Crystal, Symmetry, Method, net magnetization [μB per atom]
RbGeH3, Pnma, r2SCAN, 0.0
HgTe, I4_1/amd, r2SCAN+D4, 0.0
WSrBa2O6, Fm-3m, PBE0, 0.0
BeTiSi, P-6m2, PBE, 0.0